Computed values

Cu2MgO4 in R3m by DFT (r2SCAN) → mean Bader atomic volume of copper 8.3 Å³, mean Bader atomic volume of magnesium 4.7 Å³, mean Bader atomic volume of oxygen 12.3 Å³
Sc8ZnC4 in C2/m by DFT (r2SCAN) → mean Bader atomic volume of scandium 13.1 Å³, mean Bader atomic volume of zinc 39.0 Å³, mean Bader atomic volume of carbon 19.6 Å³
RbYbFeSe3 in Cmcm by r2SCAN+rVV10 → mean Bader atomic volume of rubidium 28.0 Å³, mean Bader atomic volume of ytterbium 15.5 Å³, mean Bader atomic volume of iron 13.4 Å³, mean Bader atomic volume of selenium 36.5 Å³
Na6PdP2 in R-3m by DFT (r2SCAN) → mean Bader atomic volume of sodium 10.7 Å³, mean Bader atomic volume of palladium 34.9 Å³, mean Bader atomic volume of phosphorus 46.5 Å³
C14H4O6 in P21/c by r2SCAN+rVV10 → mean Bader atomic volume of carbon 8.6 Å³, mean Bader atomic volume of hydrogen 5.5 Å³, mean Bader atomic volume of oxygen 16.0 Å³
Na2AcNpO6 in P21/c by DFT (r2SCAN) → mean Bader atomic volume of sodium 8.7 Å³, mean Bader atomic volume of actinium 22.6 Å³, mean Bader atomic volume of neptunium 13.2 Å³, mean Bader atomic volume of oxygen 16.2 Å³
V2O3(SeO3)2 in P21/c by DFT (r2SCAN) → mean Bader atomic volume of vanadium 6.8 Å³, mean Bader atomic volume of selenium 14.9 Å³, mean Bader atomic volume of oxygen 14.4 Å³
Ni4CBi2 in I4/mmm by DFT (r2SCAN) → mean Bader atomic volume of nickel 12.0 Å³, mean Bader atomic volume of carbon 8.0 Å³, mean Bader atomic volume of bismuth 24.1 Å³
RbFeZrS3 in Cmcm by DFT (r2SCAN) → mean Bader atomic volume of rubidium 26.7 Å³, mean Bader atomic volume of iron 12.3 Å³, mean Bader atomic volume of zirconium 12.9 Å³, mean Bader atomic volume of sulfur 28.7 Å³
Rb2Li2USe4 in C2/m by r2SCAN+rVV10 → mean Bader atomic volume of rubidium 28.7 Å³, mean Bader atomic volume of lithium 3.6 Å³, mean Bader atomic volume of uranium 21.0 Å³, mean Bader atomic volume of selenium 40.0 Å³
NbWMo4 in Cmmm by DFT (r2SCAN) → mean Bader atomic volume of niobium 14.0 Å³, mean Bader atomic volume of tungsten 17.8 Å³, mean Bader atomic volume of molybdenum 16.1 Å³
CeTcSi in Pnma by DFT (r2SCAN) → mean Bader atomic volume of cerium 19.3 Å³, mean Bader atomic volume of technetium 19.0 Å³, mean Bader atomic volume of silicon 16.6 Å³
FeRhSe4 in P21/c by DFT (r2SCAN) → mean Bader atomic volume of iron 11.3 Å³, mean Bader atomic volume of rhodium 15.7 Å³, mean Bader atomic volume of selenium 20.9 Å³
TlVF2 in R-3m by r2SCAN+U+rVV10 → mean Bader atomic volume of thallium 34.4 Å³, mean Bader atomic volume of vanadium 11.6 Å³, mean Bader atomic volume of fluorine 14.3 Å³
pentanickel tetraphosphide in P63mc by DFT (r2SCAN) → mean Bader atomic volume of nickel 10.2 Å³, mean Bader atomic volume of phosphorus 14.1 Å³
FeCoP in P4/nmm by DFT (r2SCAN) → mean Bader atomic volume of iron 10.4 Å³, mean Bader atomic volume of cobalt 9.4 Å³, mean Bader atomic volume of phosphorus 13.8 Å³